Computed values

At the DFT-r2SCAN level, the La3AlO6 (110) surface (Cmc21, no. 36) (outermost layer O, subsurface La and O) shows a filled surface-state position with respect to the VB maximum of 0.23 eV, an E_CBM − E_SS (lowest unoccupied surface state) of 0.91 eV and an average surface stress (f_xx + f_yy)/2 (positive in tension) of 0.1 N/m.